* Y2Pt4Ga3Al (P-4m2, No. 115): r2SCAN interband ε2 at 0.5 eV 82, interband ε2 at 0.75 eV 66, interband ε2 at 1 eV 40, interband ε2 at 1.25 eV 27, interband ε2 at 1.5 eV 23, interband ε2 at 2 eV 13
* uranyl bromide (Pnma, No. 62): r2SCAN ΔE_hull 0.0 meV per atom, cohesion energy 5.14 eV atom⁻¹, crystallographic density Dx 6.05 g/cm3, formation energy per atom including spin-orbit coupling -2.398 eV atom⁻¹ [expt.: UO2Br2 (phase not stated): formation enthalpy -276.6 kcal/mol (298 K)]
* Sr3Ni4Sn4 (Immm), 119Sn Mössbauer spectrum: r2SCAN ⟨δ⟩ relative to CaSnO3 or SnO2 1.85 mm/s
* NaBiCu2O4 (P4/nmm, No. 129): r2SCAN+U average Bader charge of Na 0.87 e, average Bader charge of Bi 1.74 e, average Bader charge of Cu 1.10 e, average Bader charge of O -1.20 e